Computed values

With PBE0-D3(BJ)//ωB97X-D3(BJ), we obtain for electron-impact ion-pair formation from gas-phase TiCl(OH) yielding TiCl⁺ and OH⁻ (remark: not checked against measurements) a thermochemical reaction threshold ΔE(0 K) of 10.59 eV.
With r2SCAN on HSE06 geometries, we obtain for an O–Si defect pair (O_i–Si_Hf) in monoclinic HfO2 [P21/c] (charge -1, spin 1/2, about C1 symmetry, nucleus: O with 3 Hf at 2.09 to 2.15 Å, 4.45 Å from the atom with the most spin) (remark: this charge is never the stable one; in a test radical the isotropic part was over 25% off the all-electron value) a ¹⁷O isotropic hyperfine coupling constant of -8.41 MHz and a ¹⁷O dipolar hyperfine coupling T (A∥ = a_iso + 2T) of -3.08 MHz.